{"compound": "hexagonal AlFe3Hf2", "space_group": "P63/mmc", "method": "r²SCAN", "rigidity modulus [GPa]": 90.6, "modulus of elasticity in tension [GPa]": 225, "Poisson's ratio ν": 0.24, "D_calc [g/cm3]": 10.3, "inverse volume compressibility [GPa]": 144, "A_U": 0.37}
{"compound": "monoclinic AuLa2Si2", "space_group": "C2/m", "method": "r²SCAN", "rigidity modulus [GPa]": 43.7, "modulus of elasticity in tension [GPa]": 110, "Poisson's ratio ν": 0.26, "D_calc [g/cm3]": 7.22, "inverse volume compressibility [GPa]": 75.5, "A_U": 0.33}
{"compound": "Hf2ZrSi2", "space_group": "P4/mbm", "method": "r²SCAN", "rigidity modulus [GPa]": 99.3, "modulus of elasticity in tension [GPa]": 242, "Poisson's ratio ν": 0.22, "D_calc [g/cm3]": 9.21, "inverse volume compressibility [GPa]": 143, "A_U": 0.36}
{"compound": "La2Au4Zn3Ge", "space_group": "P-4m2", "method": "r²SCAN", "rigidity modulus [GPa]": 19.6, "modulus of elasticity in tension [GPa]": 55.2, "Poisson's ratio ν": 0.41, "D_calc [g/cm3]": 10.7, "inverse volume compressibility [GPa]": 96.9, "A_U": 1.1}
{"compound": "monoclinic Cu3Mg9Sr", "space_group": "C2/m", "method": "r²SCAN", "rigidity modulus [GPa]": 23.0, "modulus of elasticity in tension [GPa]": 59.1, "Poisson's ratio ν": 0.28, "D_calc [g/cm3]": 3.07, "inverse volume compressibility [GPa]": 45.4, "A_U": 0.66}
{"compound": "rhombohedral PtPd3Ca2", "space_group": "R-3m", "method": "r²SCAN", "rigidity modulus [GPa]": 46.1, "modulus of elasticity in tension [GPa]": 122, "Poisson's ratio ν": 0.32, "D_calc [g/cm3]": 8.78, "inverse volume compressibility [GPa]": 115, "A_U": 0.33}
{"compound": "MoCr3B4", "space_group": "Imm2", "method": "r²SCAN", "rigidity modulus [GPa]": 226, "modulus of elasticity in tension [GPa]": 529, "Poisson's ratio ν": 0.17, "D_calc [g/cm3]": 6.90, "inverse volume compressibility [GPa]": 269, "A_U": 0.08}
{"compound": "trigonal Sn2PdBa3O9", "space_group": "P-3m1", "method": "r²SCAN", "rigidity modulus [GPa]": 99.5, "modulus of elasticity in tension [GPa]": 246, "Poisson's ratio ν": 0.24, "D_calc [g/cm3]": 7.24, "inverse volume compressibility [GPa]": 155, "A_U": 0.01}